Computed values

CsPH2 (No. 11) was studied in G₀W₀@r²SCAN, before the exciton, where its one-shot GW bandgap before subtracting the exciton binding energy equals 4.23 eV.

Within G₀W₀@r²SCAN, before the exciton, RbNa2BP2 (No. 139) is found to have a one-shot GW bandgap before subtracting the exciton binding energy of 3.39 eV.

Within G₀W₀@r²SCAN, before the exciton, RbBiF6 (Fm-3m) is found to have a one-shot GW bandgap before subtracting the exciton binding energy of 8.54 eV.

Cs2Cd3Nb2S9 (No. 1) was studied in G₀W₀@r²SCAN, before the exciton, where its one-shot GW bandgap before subtracting the exciton binding energy equals 3.59 eV.

Within G₀W₀@r²SCAN, before the exciton, BaB2O4 (P-1) is found to have a one-shot GW bandgap before subtracting the exciton binding energy of 7.90 eV.

Within G₀W₀@r²SCAN, before the exciton, MgPH2Br (P2221) is found to have a one-shot GW bandgap before subtracting the exciton binding energy of 5.67 eV.

cubic ZnS was studied in G₀W₀@r²SCAN, before the exciton, where its one-shot GW bandgap before subtracting the exciton binding energy equals 3.74 eV.

Within G₀W₀@r²SCAN, before the exciton, benitoite (BaTiSi3O9) is found to have a one-shot GW bandgap before subtracting the exciton binding energy of 6.16 eV.

Within G₀W₀@r²SCAN, before the exciton, Cs2HgZnF6 (No. 225) is found to have a one-shot GW bandgap before subtracting the exciton binding energy of 4.96 eV.

Within G₀W₀@r²SCAN, before the exciton, Ba2CaB6O12 (R-3m) is found to have a one-shot GW bandgap before subtracting the exciton binding energy of 8.07 eV.

scheelite-type BaMoO4 was studied in G₀W₀@r²SCAN, before the exciton, where its one-shot GW bandgap before subtracting the exciton binding energy equals 6.61 eV.

Na3AsS4 (P-421c) was studied in G₀W₀@r²SCAN, before the exciton, where its one-shot GW bandgap before subtracting the exciton binding energy equals 3.62 eV.